Calculated properties

When a neutral Ar interstitial in SrCu3O4 (P4/mmm) (32-atom cell) is calculated with HSE06, the net spin moment of the cell is 12 μB and the largest spin moment on one atom is 0.749 μB. When a Br-for-Se substitution (site 1 of 3) in SnCuLa3Se7 (P6_3) (sublattice concentration 1/14) is calculated with r2SCAN, the net spin moment of the cell is 1 μB and the largest spin moment on one atom is 0.207 μB.